First-principles data

interstitial O near the interface of SiO2 on Si(111), 0.5 Å into the Si from interface 2, bonded to 2 Si at charge 0 | HSE06 (remark: one site in one model) | net spin moment (charge state 0): 0.00 μB | length of the O atom's shortest bond, to Si (charge state 0): 1.608 Å | intrinsic atomic orbital (IAO) charge of the O atom (charge state 0): -0.90 e
amorphous SiO2 with 4.1 OH per nm², band of the C-C stretch of CH3 bonded to C (mixed with the N-C stretch of CH3 bonded to N; the higher in wavenumber of 2 such; one mode per cell) at the reacting site before the step (O)2Hf(NEtMe)2* + H2O → (O)2Hf(NEtMe)(OH)* + HNEtMe (earlier: Hf(NEtMe)4 binds at O-H and loses NEtMe as HNEtMe, then the grafted group loses NEtMe as HNEtMe to another O-H), 1.5 nm² cell | r2SCAN+rVV10 (remark: one small patch, and a learned potential made the glass) | mean length of the stretching bonds: 1.519 Å | Cartesian force constant between the bond's two atoms (along the bond): 19.1 eV/Å² | share of the named motion in the band: 46 %
a single In adatom on bare TiC(100) | rev-vdW-DF2 (remark: the same calculation in r2SCAN+rVV10 missed its lab check on barriers) | hopping diffusion barrier in the easiest direction: 0.139 eV
InMe3 adsorbed on GaN(0001), with three F for every four top Ga atoms, coverage 0.95 per nm², reacted: split into InC2H6 (on F and Ga) and CH3 (on Ga), 1 In-C bond opened | HSE06-D3//r2SCAN+rVV10 (remark: not checked against measurements; the slab has an unscreened polarization field) | reactive adsorption energy from the gas (negative if exothermic): -3.91 eV